DFT results

hybrid DFT (HSE06) run on tetragonal SrLa2Ga3 (space group P4/mmm, tetragonal) finished: density of electronic states g(E) within roughly 0.2 eV on either side of the Fermi level = 0.418 states/eV per atom
r2SCAN-L run on orthorhombic TaMoAu2 (space group Cmmm, orthorhombic) finished: density of electronic states g(E) within roughly 0.2 eV on either side of the Fermi level = 0.916 states/eV per atom, Fermi velocity averaged over the Fermi surface = 4.054 10⁵ m/s
DFT (r2SCAN) run on La3Zn2Ga (space group P4/mmm), +1.5% biaxial strain in the (100) plane, other dimensions held finished: density of electronic states g(E) within roughly 0.2 eV on either side of the Fermi level = 1.052 states/eV per atom, energy relative to the unstrained structure = 4.015 meV/atom, avg. in-plane stress (+ = tension) = 1.573 GPa
DFT (r2SCAN) run on orthorhombic Sc3As2S (space group Immm, orthorhombic), at 15 GPa finished: density of electronic states g(E) within roughly 0.2 eV on either side of the Fermi level = 0.251 states/eV per atom
PBEsol+SOC run on tetragonal MgNiGa (space group I4mm, tetragonal) finished: density of electronic states g(E) within roughly 0.2 eV on either side of the Fermi level = 0.379 states/eV per atom
r2SCAN+rVV10 run on L12 ScIr3 finished: density of electronic states g(E) within roughly 0.2 eV on either side of the Fermi level = 0.972 states/eV per atom, Fermi velocity averaged over the Fermi surface = 4.167 10⁵ m/s, directionally averaged bare plasma frequency = 6.571 eV, mean ρ0 × λ over crystal directions = 6.148 10⁻¹⁶ Ω m²
DFT (r2SCAN) run on Ta4WRu (space group P4/mmm) finished: density of electronic states g(E) within roughly 0.2 eV on either side of the Fermi level = 0.482 states/eV per atom, directionally averaged bare plasma frequency = 5.425 eV, intraband plasma energy for polarisation parallel to the basal plane = 5.983 eV, c-axis unscreened plasma energy = 4.086 eV, mean ρ0 × λ over crystal directions = 11.27 10⁻¹⁶ Ω m², resistivity–mean free path product in the basal plane = 8.958 10⁻¹⁶ Ω m²
DFT (LDA) run on Hf2MnRh (space group P4/mmm) finished: density of electronic states g(E) within roughly 0.2 eV on either side of the Fermi level = 0.240 states/eV per atom
HSE12 run on cubic ScPtPdIn (space group F-43m, cubic) finished: density of electronic states g(E) within roughly 0.2 eV on either side of the Fermi level = 0.345 states/eV per atom, Fermi velocity averaged over the Fermi surface = 9.222 10⁵ m/s
vdW-DF-cx run on cubic RhZnCu4 (space group F-43m, cubic), on the lattice of RhAuCu4 finished: density of electronic states g(E) within roughly 0.2 eV on either side of the Fermi level = 0.461 states/eV per atom
MS2 run on rhombohedral Co3PtSi4 (space group R3, rhombohedral) finished: density of electronic states g(E) within roughly 0.2 eV on either side of the Fermi level = 0.437 states/eV per atom
hybrid DFT (HSE06) run on tetragonal HfPdNi2Ge2 (space group P4mm, tetragonal), +1% biaxial strain in the (001) plane finished: density of electronic states g(E) within roughly 0.2 eV on either side of the Fermi level = 0.665 states/eV per atom
DFT-PBEsol run on V2NbSb (space group Ama2), on the lattice of Ti2NbSb finished: density of electronic states g(E) within roughly 0.2 eV on either side of the Fermi level = 0.749 states/eV per atom
SOGGA11 run on hexagonal TiAg5 (space group P-62m, hexagonal), on the lattice of ScAg5 finished: density of electronic states g(E) within roughly 0.2 eV on either side of the Fermi level = 0.912 states/eV per atom
hybrid DFT (HSE06) run on HfZrPb (space group P4/nmm), on the lattice of HfZrSn finished: density of electronic states g(E) within roughly 0.2 eV on either side of the Fermi level = 0.567 states/eV per atom
DFT (r2SCAN) run on hexagonal Pt2Te (space group P63/mmc, hexagonal) finished: density of electronic states g(E) within roughly 0.2 eV on either side of the Fermi level = 0.455 states/eV per atom